Calculated properties

crystal  symmetry  functional  polycrystalline transverse sound velocity [km s⁻¹]  Debye temperature from elastic constants [K]
FePt5  P4/mmm, no. 123  r²SCAN  1.961  267.4